Within PBEsol+DMFT, BCo2 (I4/mcm, tetragonal) (+1% uniaxial strain along [110], other dimensions held) is found to have a maximum dynamically screened moment of a d shell in the paramagnetic state of 0.441 μB, a maximum instantaneous local moment of a d shell of 1.489 μB and a quasiparticle mass renormalisation of 1.746.
Within PBEsol+DMFT, CrMo2O8 (P-3m1, trigonal) is found to have a maximum dynamically screened moment of a d shell in the paramagnetic state of 1.903 μB and a maximum instantaneous local moment of a d shell of 2.290 μB.
Within PBEsol+DMFT, AlCo8Fe4Si3 (Pm-3m, cubic) (-3% biaxial strain in the (001) plane) is found to have a maximum dynamically screened moment of a d shell in the paramagnetic state of 2.459 μB and a maximum instantaneous local moment of a d shell of 2.686 μB.
Al4Ni (I4/m, tetragonal) was studied in PBEsol+DMFT, where its maximum dynamically screened moment of a d shell in the paramagnetic state equals 0.055 μB, its maximum instantaneous local moment of a d shell equals 0.988 μB and its quasiparticle mass renormalisation equals 1.103.
Within PBEsol+DMFT, FeMoV (P4/nmm, tetragonal) (on the lattice of VCrFe) is found to have a maximum dynamically screened moment of a d shell in the paramagnetic state of 0.791 μB, a maximum instantaneous local moment of a d shell of 1.870 μB and a quasiparticle mass renormalisation of 1.972.
Within PBEsol+DMFT, InMnPSr (P4/nmm, tetragonal) is found to have a maximum dynamically screened moment of a d shell in the paramagnetic state of 3.685 μB and a maximum instantaneous local moment of a d shell of 3.814 μB.
Within PBEsol+DMFT, GePdTi (P-6m2, hexagonal) is found to have a maximum dynamically screened moment of a d shell in the paramagnetic state of 0.247 μB, a maximum instantaneous local moment of a d shell of 1.657 μB and a quasiparticle mass renormalisation of 1.237.
CoFe5 (Amm2, orthorhombic) (+1.6% uniaxial strain along [100]) was studied in PBEsol+DMFT, where its maximum dynamically screened moment of a d shell in the paramagnetic state equals 0.554 μB, its maximum instantaneous local moment of a d shell equals 1.925 μB and its quasiparticle mass renormalisation equals 1.640.
Within PBEsol+DMFT, CrPt5 (P4/mmm, tetragonal) (-0.5% biaxial strain in the (001) plane) is found to have a maximum dynamically screened moment of a d shell in the paramagnetic state of 1.061 μB, a maximum instantaneous local moment of a d shell of 2.340 μB and a quasiparticle mass renormalisation of 1.358.
MnGeN2 (P63/mmc) was studied in PBEsol+DMFT, where its maximum dynamically screened moment of a d shell in the paramagnetic state equals 2.821 μB and its maximum instantaneous local moment of a d shell equals 3.097 μB.
Within PBEsol+DMFT, HfFe2Al (Fm-3m) is found to have a maximum dynamically screened moment of a d shell in the paramagnetic state of 0.440 μB, a maximum instantaneous local moment of a d shell of 1.715 μB and a quasiparticle mass renormalisation of 1.538.
Ge3VW4 (I4/mcm, tetragonal) was studied in PBEsol+DMFT, where its maximum dynamically screened moment of a d shell in the paramagnetic state equals 0.180 μB, its maximum instantaneous local moment of a d shell equals 1.851 μB and its quasiparticle mass renormalisation equals 1.074.
Within PBEsol+DMFT, NbO6Si2 (P-31m, trigonal) (+1.5% uniaxial strain along [0001]) is found to have a maximum dynamically screened moment of a d shell in the paramagnetic state of 0.938 μB and a maximum instantaneous local moment of a d shell of 1.475 μB.
ordered Hf0.5Ti0.5Ga2Al3 (I-42m, tetragonal) was studied in PBEsol+DMFT, where its maximum dynamically screened moment of a d shell in the paramagnetic state equals 0.101 μB, its maximum instantaneous local moment of a d shell equals 1.654 μB and its quasiparticle mass renormalisation equals 1.042.
Within PBEsol+DMFT, Fe2HfIn (P4/mmm, tetragonal) (on the lattice of TiFe2In) is found to have a maximum dynamically screened moment of a d shell in the paramagnetic state of 0.516 μB, a maximum instantaneous local moment of a d shell of 1.735 μB and a quasiparticle mass renormalisation of 1.735.
Within PBEsol+DMFT, Cr2MoN4V (P3m1, trigonal) (P3m1 order with 9% unlike pairs) is found to have a maximum dynamically screened moment of a d shell in the paramagnetic state of 0.607 μB, a maximum instantaneous local moment of a d shell of 1.991 μB and a quasiparticle mass renormalisation of 1.463.
Cd2Fe3Sn (P4/mmm, tetragonal) (on the lattice of Fe3GaCd2) was studied in PBEsol+DMFT, where its maximum dynamically screened moment of a d shell in the paramagnetic state equals 2.192 μB and its maximum instantaneous local moment of a d shell equals 2.474 μB.
AsBNbO (P4/nmm, tetragonal) was studied in PBEsol+DMFT, where its maximum dynamically screened moment of a d shell in the paramagnetic state equals 0.193 μB, its maximum instantaneous local moment of a d shell equals 1.621 μB and its quasiparticle mass renormalisation equals 1.181.
Within PBEsol+DMFT, AlC2GeNb4 (P-6m2, hexagonal) is found to have a maximum dynamically screened moment of a d shell in the paramagnetic state of 0.057 μB, a maximum instantaneous local moment of a d shell of 1.698 μB and a quasiparticle mass renormalisation of 1.067.
Within PBEsol+DMFT, PdTi2Te4 (C2/m) is found to have a maximum dynamically screened moment of a d shell in the paramagnetic state of 0.269 μB, a maximum instantaneous local moment of a d shell of 1.630 μB and a quasiparticle mass renormalisation of 1.231.
Co4YZnZr2 (R-3m, rhombohedral) was studied in PBEsol+DMFT, where its maximum dynamically screened moment of a d shell in the paramagnetic state equals 0.426 μB, its maximum instantaneous local moment of a d shell equals 1.472 μB and its quasiparticle mass renormalisation equals 1.663.
Within PBEsol+DMFT, InPd4BiSb2 (Cm) (Imm2 order) is found to have a maximum dynamically screened moment of a d shell in the paramagnetic state of 0.016 μB, a maximum instantaneous local moment of a d shell of 0.711 μB and a quasiparticle mass renormalisation of 1.014.
MnRh2Ti (P4/mmm, tetragonal) was studied in PBEsol+DMFT (remark: not the ground state), where its maximum dynamically screened moment of a d shell in the paramagnetic state equals 3.710 μB and its maximum instantaneous local moment of a d shell equals 3.850 μB.
Within PBEsol+DMFT, TaTiW2 (Fm-3m, cubic) is found to have a maximum dynamically screened moment of a d shell in the paramagnetic state of 0.137 μB, a maximum instantaneous local moment of a d shell of 1.586 μB and a quasiparticle mass renormalisation of 1.041.
AgFe8 (I4/mmm, tetragonal) was studied in PBEsol+DMFT, where its maximum dynamically screened moment of a d shell in the paramagnetic state equals 1.931 μB and its maximum instantaneous local moment of a d shell equals 2.424 μB.
Within PBEsol+DMFT, Co4FeNi2 (R3m, rhombohedral) (-1.5% biaxial strain in the (0001) plane) is found to have a maximum dynamically screened moment of a d shell in the paramagnetic state of 1.139 μB, a maximum instantaneous local moment of a d shell of 2.122 μB and a quasiparticle mass renormalisation of 2.096.
Within PBEsol+DMFT, Bi2Ni3Te2 (C2/m, monoclinic) is found to have a maximum dynamically screened moment of a d shell in the paramagnetic state of 0.094 μB, a maximum instantaneous local moment of a d shell of 0.977 μB and a quasiparticle mass renormalisation of 1.235.
Co6SiSb (P4/mmm) (-2.25% uniaxial strain along [001]) was studied in PBEsol+DMFT, where its maximum dynamically screened moment of a d shell in the paramagnetic state equals 0.626 μB, its maximum instantaneous local moment of a d shell equals 1.526 μB and its quasiparticle mass renormalisation equals 1.741.
AgFe2Se2 (I4/mmm, tetragonal) was studied in PBEsol+DMFT, where its maximum dynamically screened moment of a d shell in the paramagnetic state equals 1.931 μB and its maximum instantaneous local moment of a d shell equals 2.410 μB.
Within PBEsol+DMFT, Co8PtRh (P4/m, tetragonal) is found to have a maximum dynamically screened moment of a d shell in the paramagnetic state of 0.939 μB, a maximum instantaneous local moment of a d shell of 1.688 μB and a quasiparticle mass renormalisation of 2.473.
Fe2Pt (C2/m, monoclinic) was studied in PBEsol+DMFT, where its maximum dynamically screened moment of a d shell in the paramagnetic state equals 2.516 μB and its maximum instantaneous local moment of a d shell equals 2.763 μB.
Within PBEsol+DMFT, Al4Mn2NiPd (Pmmm, orthorhombic) (+3% biaxial strain in the (001) plane) is found to have a maximum dynamically screened moment of a d shell in the paramagnetic state of 2.357 μB and a maximum instantaneous local moment of a d shell of 2.834 μB.